First-principles data

formula	space group	case	theory	remark	result
SnZrNb2S8	P2/m	neutral Nb interstitial, 24-atom cell	r²SCAN	-	N(E) within ~0.4 eV of EF 0.470 states/eV per atom
NdTe3	Cmcm	two-dimensional (2D) nanosheet, 1L nanosheet	LDA+U	-	spin polarization P close to the Fermi level -2.96 %; maximum spin magnetic moment on a single atom 2.894 μB
La4Sc	-	slab model of the (110) surface, ~8 Å thick ({100} of the parent cubic lattice), outermost La replaced by Y	PBEsol	-	average nearest-neighbor distance 3.284 Å; vertical height h between the lowest and highest atoms 4.641 Å; separation between a replacement atom and the closest atom in the rest of the thin film 3.230 Å
Cu2CdGeSe2S2	Fmm2	-	HSE06	doubtful: it includes the strain energy of another functional's geometry	alloy formation enthalpy from the I-42m parent compounds Cu2CdGeSe4 and Cu2CdGeS4 7.593 meV/atom
ordered MgS0.25Te0.75	Pmm2	Cl_{S} defect, substituted fraction x = 1/4	HSE06	doubtful: it includes the strain energy of another functional's geometry	energy of substitution 1.60 eV
SrNbIr	P4/nmm	Hf substituting for Nb, 1 in 8	rev-vdW-DF2	doubtful: it includes the strain energy of another functional's geometry	energy of substitution -0.86 eV
Pb2CdS2Se	P1	(010) surface, 8.4 Å film	HSE06	-	computed E_gap 1.84 eV
Ti2TaBi (110) surface	P4/mmm	12.3 Å thick film	PBEsol	-	surface energy per unit area 1.40 J/m^2
IrIn3	Cmcm	Hg_{In} defect (3-fold site), substituted fraction x = 1/18	LDA	doubtful: it includes the strain energy of another functional's geometry	energy of substitution 0.26 eV
TlF	-	slab model of the (010) surface, thickness ≈ 9 Å, In substituted for the outermost Tl	r²SCAN	-	ionisation energy 5.78 eV
BaMg2AgGa (100) surface	I4mm	7.0 Å thick film	r²SCAN	-	surface energy per unit area 0.78 J/m^2
CoPt2Cu	-	slab model of the (110) surface, thickness ≈ 8 Å, Rh substituted for the outermost Co	vdW-DF2	-	magnetic moment per atom 0.48 μ_B/atom
W2Pt3Pd (110) surface	Pmm2	9.0 Å thick film	PBEsol	-	surface energy per unit area 2.34 J/m^2
Fr2Tl3I5 (010) surface	C2/m	10.1 Å thick film	HSE06	-	computed minimum direct band gap 3.699 eV
ordered GeS0.5Se0.5	-	Ge_{Se}^× defect in a sheet, 32-atom supercell, referenced to the pure elements	PBEsol	-	ΔEf 2.25 eV
Pb2Sn2S3Se (10-10) surface	R-3m	4.8 Å thick film	LDA	-	ionisation energy 4.69 eV
La3PtTe2	I4/mmm	-	PBEsol	-	formation enthalpy -1.34 eV/atom
wurtzite ZnTe	-	Ni_{Zn} defect, substituted fraction x = 1/18	PBEsol+DMFT	-	largest persistent d-electron local moment in the paramagnet 0.790 μB; max. d-shell μ_inst 1.045 μB
ZrNi2Ga	-	(110) film, about 8 Å thick	r²SCAN	-	N(E) within ~0.2 eV of EF 0.551 states/eV per atom
Sr2Ir4SnSb3	C222	Cd_{Sb} defect (5-fold site), substituted fraction x = 1/9	PBEsol	-	energy of substitution 1.59 eV
Co2Cu5Al5	P3m1	-	SevenNet-l3i5 (machine-learned potential)	-	shear modulus (VRH average) 44.06 GPa; VRH Young's modulus 119.3 GPa; C11 177.3 GPa; C12 109.1 GPa; C13 104.9 GPa; C33 239.7 GPa
Al3PAsSb	C222	P_{As}^× defect, 72-site supercell	HSE06	-	computed largest energy gap near the Fermi level 1.602 eV; computed gap between the highest occupied and lowest unoccupied levels 1.602 eV
Fe5B2Si	Fmmm	Pd_{Fe} defect (4-fold site), substituted fraction x = 1/20	PBEsol	-	energy of substitution 1.40 eV
W2CoPt (100) surface	I4/mmm	9.4 Å thick film	HSE06	-	computed E_gap 0.00 eV